Calculations on LiScO2 (space group I41/amd) with the Bethe-Salpeter equation (on r2SCAN's bands) yield a BSE-calculated electron–hole binding energy of the lowest-lying spin-singlet exciton of 0.524 eV, an energy separation from S_1 to the first bright excitonic state of 239 meV, a splitting between the lowest singlet and the first non-dark singlet of 239 meV and an energy of the lowest singlet exciton relative to the lowest triplet of 31.4 meV.
Calculations on Cs2 Ge3 O9 Ti1 (space group P-6c2) (gap: G0W0) with the Bethe-Salpeter equation (on r2SCAN's bands) yield a BSE-calculated electron–hole binding energy of the lowest-lying spin-singlet exciton of 1.375 eV, an energy separation from S_1 to the first bright excitonic state of 0.000 meV, a splitting between the lowest singlet and the first non-dark singlet of 0.000 meV, a total oscillator strength of the first bright excitonic transition of 0.14 per nm³, a lowest bright exciton oscillator strength for optimally polarised light of 0.4 per nm³ and an energy of the lowest singlet exciton relative to the lowest triplet of 167.5 meV.